the loss of one F atom from adsorbed MoO2F2 to the Mo(110) surface, leaving MoO2F* and F*, at an oxygen precoverage of 10.7 atoms per nm² (supercell area of 1.12 nm²) was studied in r²SCAN+rVV10//rev-vdW-DF2 (remark: the same calculation in rev-vdW-DF2 missed its lab check on clean surfaces' barriers; the layer has a lower arrangement that the search missed; the layer rearranges into a higher form than its reference, and a lower one may exist), where its energy of the transition state relative to the gas-phase reactant equals -2.82 eV and its energy of the transition state less that on the clean surface, both relative to the gas equals 1.29 eV.

the reaction CO2* → CO* + O* on Ir(211) precovered with 9.1 O per nm² (1.09 nm² cell) was studied in harmonic transition-state theory on RPBE//rev-vdW-DF2 (remark: the layer rearranges into a higher form than its reference, and a lower one may exist; the layer has a lower arrangement that the search missed; the search may have missed a lower arrangement of the layer), where its log10 of the backward rate constant in s⁻¹ (300 °C, per site at unit coverages) equals 2.3.

Within r2SCAN meta-GGA, an In atom (with a share of the trapped electrons; neighbours O at 2.16, 2.17, 2.21, 2.22 and 2.28 Å; nearest metal In at 2.92 Å; 4.47 Å from the defect) at interstitial H (charge -1; as a hydroxyl; nearest metals Ga at 2.3 Å, Ga at 2.5 Å, In at 2.6 Å, In at 3.1 Å and In at 3.2 Å) in In-Ga-Zn oxide (amorphous, 3:2:1 metal atomic ratio) (remark: a learned potential made the glass; metals trap two of the electrons, and in HSE06 such forms are almost never as stable as charge +1; includes a lasting rearrangement of the glass) is found to have a gain of s electrons in the atom's sphere (relative to the same atom without the defect) of 0.06.

Within HISS, an N vacancy near the SiO2/Al0.25Ga0.75N interface, polar faces of Al0.25Ga0.75N (3.9 Å into the Al0.25Ga0.75N from interface 1, the metal face, (0001), of Al0.25Ga0.75N against SiO2, at a site bonded to 2 Al + 2 Ga) (remark: one site in one model; a metastable level in HSE06; includes a wider rearrangement of the stack; the same calculation in HSE06 missed its lab check) is found to have a transition level above valence band of Al0.25Ga0.75N (+2/+1) of 0.97 eV.

Within r²SCAN ΔSCF, In on Ge's site next to Sb on Ge's site in diamond-cubic Ge [Fd-3m] (at the measured lattice, charge 0, atom: Sb with 3 Ge at 2.60 Å and 1 In at 2.74 Å, part of the defect) (remark: such values missed their lab check, which had only other elements; one k-point can split like atoms by about 0.3 eV; less sure, as charge may have moved towards the hole) is found to have a core-level Sb 3d binding-energy shift (relative to Sb on Ge's site at charge +1) of -0.55 eV and a final-state (screening) part of the Sb 3d shift (relative to Sb on Ge's site at charge +1) of 0.02 eV.

Within DD-PBE0, interstitial O in non-crystalline In-Ga oxide of metal ratio In:Ga = 1:2 (site whose q = 0 relaxed structure is a peroxide, Ga–O distances 1.91 and 1.94 Å to one O and 1.99 and 2.03 Å to its partner, n-type limit with E_F at the CBM, ½O2 reservoir) (remark: a learned potential made the glass; not checked against measurements, and a related check on crystals missed; a single hole may be bound too weakly; one site in one model; includes a lasting rearrangement of the glass) is found to have a formation energy (charge -1) of -0.06 eV.

Within ωB97M-V//r²SCAN+rVV10, the reaction GaCl3(TMEDA)* + 3 H* (on O) → Ga vacancy holding 3 H + GaCl3(TMEDA)(g) (TMEDA = tetramethylethylenediamine) at a top Ga atom (originally bonded to 3 O) on bare β-Ga2O3(010) (1.37 nm² cell) (remark: not checked against measurements; a state may be metastable; the surface is metastable, as it has a lower form) is found to have a desorption energy of the etch product of 3.71 eV.

Within r²SCAN on HSE06 geometries, a complex of Ag on the Zn site and a missing O atom in B4 zinc monoxide (charge 0, spin 1/2, about Cs symmetry, nucleus: Zn with 3 O at 1.94 to 1.95 Å, 2.77 Å from the atom with the most spin, mean of 2 alike) (remark: this charge is never the stable one) is found to have a quadrupole coupling eQVzz/h of ⁶⁷Zn of 33.4 MHz and a net spin on the atom (in its Voronoi cell) of 0.123 electrons.